formula  space group  theory  result
Hf2RhPt9  P4/mmm, No. 123  r2SCAN  number of electrons in occupied 5d states per Hf atom 2.9; centroid of the occupied Hf 5d PDOS (E_F = 0) -4.01 eV; number of electrons in occupied 4d states per Rh atom 8.2; centroid of the occupied Rh 4d PDOS (E_F = 0) -2.38 eV; number of electrons in occupied 5d states per Pt atom 8.9; centroid of the occupied Pt 5d PDOS (E_F = 0) -3.65 eV
Ba(O2)3  C2/c, No. 15  r2SCAN  number of electrons in occupied 5p states per Ba atom 6.0; barycentre of the filled part of the Ba 5p band referenced to the valence band edge E_v -12.18 eV; number of electrons in occupied 2p states per O atom 4.0; barycentre of the filled part of the O 2p band referenced to the valence band edge E_v -5.15 eV
CoPdO4  P21/c, No. 14  r2SCAN+U  number of electrons in occupied 3d states per Co atom 7.0; centroid of the occupied Co 3d PDOS (E_F = 0) -3.25 eV; number of electrons in occupied 4d states per Pd atom 7.7; centroid of the occupied Pd 4d PDOS (E_F = 0) -4.54 eV; number of electrons in occupied 2p states per O atom 4.8; centroid of the occupied O 2p PDOS (E_F = 0) -3.80 eV
TiAu6In2  C2/m, No. 12  r2SCAN  number of electrons in occupied 5p states per In atom 2.5; centroid of the occupied In 5p PDOS (E_F = 0) -4.16 eV
Y2ScZrN4  P2/m  r2SCAN  number of electrons in occupied 2p states per N atom 4.2; centroid of the occupied N 2p PDOS (E_F = 0) -3.93 eV
Fr3KCl4  Cmmm, No. 65  r2SCAN+rVV10  number of electrons in occupied 3p states per K atom 6.0; barycentre of the filled part of the K 3p band referenced to the valence band edge E_v -11.43 eV; number of electrons in occupied 3p states per Cl atom 5.8; barycentre of the filled part of the Cl 3p band referenced to the valence band edge E_v -0.55 eV
LiNiF4  C2/m  r2SCAN+U  number of electrons in occupied 3d states per Ni atom 7.9; barycentre of the filled part of the Ni 3d band referenced to the valence band edge E_v -2.84 eV; number of electrons in occupied 2p states per F atom 5.6; barycentre of the filled part of the F 2p band referenced to the valence band edge E_v -2.32 eV
La3Pd3Ag  C2/m, No. 12  r2SCAN  number of electrons in occupied 5d states per La atom 2.1; centroid of the occupied La 5d PDOS (E_F = 0) -2.12 eV; number of electrons in occupied 4f states per La atom 0.2; centroid of the occupied La 4f PDOS (E_F = 0) -2.24 eV; number of electrons in occupied 4d states per Pd atom 9.3; centroid of the occupied Pd 4d PDOS (E_F = 0) -3.27 eV
Pd2Au13  P-1, No. 2  r2SCAN  number of electrons in occupied 4d states per Pd atom 9.5; centroid of the occupied Pd 4d PDOS (E_F = 0) -2.16 eV; number of electrons in occupied 5d states per Au atom 9.8; centroid of the occupied Au 5d PDOS (E_F = 0) -4.23 eV
Ba3Pb(SO4)4  Pm, No. 6  r2SCAN  number of electrons in occupied 5p states per Ba atom 6.0; barycentre of the filled part of the Ba 5p band referenced to the valence band edge E_v -9.94 eV; number of electrons in occupied 6s states per Pb atom 2.0; barycentre of the filled part of the Pb 6s band referenced to the valence band edge E_v -4.86 eV; number of electrons in occupied 6p states per Pb atom 0.7; barycentre of the filled part of the Pb 6p band referenced to the valence band edge E_v -3.88 eV
NiZn2In  Cmcm, No. 63  r2SCAN  number of electrons in occupied 5p states per In atom 2.8; centroid of the occupied In 5p PDOS (E_F = 0) -3.65 eV
LiNdGeO4  Pbcn  r2SCAN  number of electrons in occupied 2p states per O atom 5.0; barycentre of the filled part of the O 2p band referenced to the valence band edge E_v -1.91 eV